Fe2PdZr8 in C2/m
functional: r2SCAN
stiffness matrix element C11: 140 GPa
stiffness matrix element C12: 89.8 GPa
stiffness matrix element C13: 68.9 GPa
stiffness matrix element C22: 154 GPa
stiffness matrix element C23: 92.0 GPa
stiffness matrix element C33: 150 GPa